DFT results

compound & system & theory & remark & in-plane component of the 2D polarization [pC/m] & mean effective charge of a metal cation over its polar off-centre shift [e] \\
\hline
an SnS-type monolayer of SiGeSe2 (Si and Se above, Ge and Se below) & relaxed from a polar start & r2SCAN+rVV10 & not checked against measurements; the polarization's branch is taken from another method; another form is lower than the polar one & 558 & 4.4 \\